According to PBEsol, MoRuCo (Amm2) has a computed bandgap of 0.00 eV.

According to HISS, TiMo8 (I4/mmm) has a computed bandgap of 0.00 eV.

At the vdW-DF-cx level, TiCr2NbO8 (C222) (at 3 GPa) shows a computed bandgap of 0.00 eV.

At the HSE06 level, tetragonal Li<sub>4</sub>Sr<sub>4</sub>Bi<sub>3</sub>Sb (No. 107) (uniaxially strained by +0.75% along [100]) shows a computed bandgap of 1.20 eV.

According to SCAN+rVV10, TcCuF6 (R-3) (on the lattice of TcAgF6) has a computed bandgap of 0.00 eV.

According to HSE06, Mg4P2BrCl (I-4) has a computed bandgap of 2.66 eV.

According to DD-RSH-CAM, monoclinic Hf<sub>2</sub>TiSiO<sub>8</sub> (No. 10) has a computed bandgap of 4.96 eV.

According to HSE06, Ca5Bi2OSe (P4/mmm) has a computed bandgap of 1.58 eV.

At the sX-LDA level, monoclinic BeCu<sub>2</sub>SnSe<sub>4</sub> (No. 5) shows a computed bandgap of 1.25 eV.

According to r²SCAN, tetragonal Li<sub>2</sub>TlNbO<sub>4</sub> (No. 121) has a computed bandgap of 3.66 eV.

According to PBEsol, orthorhombic V<sub>3</sub>GeN (No. 63) ((001)-plane biaxial strain: +2.4%) has a computed bandgap of 0.00 eV.

According to WC, rhombohedral Hf<sub>4</sub>Co<sub>2</sub>Cu (No. 166) has a computed bandgap of 0.00 eV.

According to HSE06, monoclinic FePtAs<sub>6</sub> (No. 12) has a computed bandgap of 0.26 eV.

At the PBEsol level, Ag2CuAsS4 (C2) (remark: doubtful: the gap is so narrow that the bands may be crossed or inverted) shows a computed bandgap of 0.09 eV.

According to HSE06, Ti3Ga2 (P4/mbm) has a computed bandgap of 0.00 eV.

In experiments on unstrained InSe (phase not stated), the band gap is 1.2 eV. At the LDA level, InSe (C2/m) (-1.5% biaxial strain in the (100) plane) shows a computed bandgap of 1.14 eV.

According to r²SCAN, tetragonal U<sub>2</sub>BiN<sub>2</sub> (No. 139) ((001)-plane biaxial strain: +0.8%) has a computed bandgap of 0.00 eV.

At the PBEsol level, orthorhombic CrAsSe (No. 29) (magnetic ordering: 90° spiral) shows a computed bandgap of 0.71 eV.

According to r²SCAN, Nb2V6SiGe3 (C2) has a computed bandgap of 0.00 eV.

At the HSE06+D3(BJ) level, trigonal Mo<sub>3</sub>Se<sub>2</sub>Te<sub>4</sub> (No. 156) shows a computed bandgap of 0.68 eV.

Experiment gives unstrained Cs2AgBiCl6 (double perovskite, Fm-3m) a band gap of 2.77 eV. At the HSE06 level, cubic Cs<sub>2</sub>AgBiCl<sub>6</sub> ((001)-plane biaxial strain: -1.5%) shows a computed bandgap of 2.82 eV.

According to SOGGA, tetragonal Cs<sub>2</sub>CrClBr<sub>5</sub> (No. 107) ((001)-plane biaxial strain: -1.2%) has a computed bandgap of 0.00 eV.

Experimentally, unstrained Nb (Im-3m) has a band gap of 0 eV (a metal, no gap). At the PBEsol+DMFT level, Nb (Im-3m) (-3% uniaxial strain along [001]) shows a computed bandgap of 0.00 eV.

At the LDA level, ZnPd2In (P63/mmc) shows a computed bandgap of 0.00 eV.

At the r²SCAN0 level, orthorhombic Rb<sub>3</sub>ReO<sub>4</sub> (No. 44) (uniaxially strained by -1.2% along [001]) shows a computed bandgap of 4.09 eV.

At the HISS level, monoclinic Ti<sub>4</sub>CoSe<sub>8</sub> (No. 12) shows a computed bandgap of 0.00 eV.

At the r²SCAN level, NpCr2Ge2 (I4/mmm) shows a computed bandgap of 0.00 eV.

According to r²SCANh, trigonal RuAuF<sub>6</sub> (No. 163) has a computed bandgap of 0.81 eV.

According to r²SCAN, trigonal PtAuSb<sub>2</sub> (No. 164) (lattice parameters set to PtAuBi<sub>2</sub> values) has a computed bandgap of 0.00 eV.

Measurements on Se (hexagonal, P3121) at ambient pressure find a band gap of 1.74 eV (300 K). At the optB88-vdW level, orthorhombic Se (No. 67) (under 1.5 GPa) (remark: doubtful: the gap is so narrow that the bands may be crossed or inverted) shows a computed bandgap of 0.06 eV.

According to r²SCAN+D3(BJ)-ATM, rhombohedral Y<sub>3</sub>Sc<sub>3</sub>Al<sub>2</sub>N<sub>8</sub> (No. 160) has a computed bandgap of 0.48 eV.

At the HSE06 level, tetragonal MgB<sub>2</sub>SiN<sub>4</sub> (No. 121) shows a computed bandgap of 4.31 eV.